Task: estimate the DFT-PBEsol result for a (1 1 0) slab of Hf2ZrIrN (#63) (6.2 Å film).
Answer: surface energy 2.22 J/m²